{"formula": "uncovered (110) face of molybdenum", "case": "surface Mo atom (bonded to 10 Mo, and to 3 C and Co of the adsorbate; 0.5 Å above the adsorbate-free surface's top heavy atom) beside intact adsorbed dicobalt hexacarbonyl tert-butylacetylene, at a coverage of 0.65/nm²", "xc": "RPBE ΔSCF on r2SCAN+rVV10 geometries", "remark": "its lab check passed, but had no case like this; partly dissociated, with a bond stretched by over 18%", "Mo 3d5/2 binding energy (referenced to the Fermi level, calibrated to one measured line) [eV]": 227.93, "Mo 3d5/2 core-level shift with respect to the substrate line [eV]": 0.03}